{"compound": "MnTiP", "space_group": "No. 62", "method": "r²SCAN", "Curie temperature [K]": 601, "mean field temperature [K]": 819, "Curie Weiss temperature [K]": 819, "spin wave stiffness [meV Å²]": 487, "exchange stiffness [pJ/m]": 10}
{"compound": "ZnGeAs2", "space_group": "No. 115", "method": "HSE06 + SOC", "undoped Seebeck coefficient (300 K) [μV/K]": -111, "undoped Seebeck coefficient (600 K) [μV/K]": -91, "undoped Seebeck coefficient (900 K) [μV/K]": -74}